Calculated properties

According to TASK, zinc-blende boron nitride has a calculated excess of the least direct gap over the band gap in TASK of 4.91 eV.